Simulation summary

1. wurtzite aluminium nitride in P6₃mc, Hf_Al–Zn_Al complex, charge +1, spin 1/2, about Cs symmetry, nucleus: Al with 4 N at 1.89 to 1.90 Å, 2.89 Å from the atom with the most spin: HSE06 (remark: the isotropic part lacks core polarization) isotropic component of the aluminum-27 hyperfine interaction 7.00 MHz, ²⁷Al anisotropic hyperfine constant b (A∥ = a + 2b) 0.41 MHz
2. α-aluminum(III) oxide, point defect Ag_Al, charge 0, spin 1, about C3 symmetry, nucleus: Al with 6 O at 1.85 to 1.97 Å, 2.84 Å from the atom with the most spin, mean of 3 alike: r²SCAN on HSE06 geometries (remark: the isotropic part lacks core polarization) isotropic component of the aluminum-27 hyperfine interaction -4.71 MHz, ²⁷Al anisotropic hyperfine constant b (A∥ = a + 2b) 0.45 MHz